[r²SCAN] V3Co in Pm-3n, Zn(Co), 1 out of 8: lattice constant a = 4.630 Å, mean distance from the doped site to its 12 nearest neighbours = 2.627 Å, change in volume per atom = 0.939 %
[PBEsol] Zr4CrZn3 in P4/mmm: lattice constant a = 3.271 Å, lattice constant c = 13.08 Å, density = 7.271 g/cm³, mean distance to the nearest neighbour = 2.816 Å, shortest distance between two atoms = 2.762 Å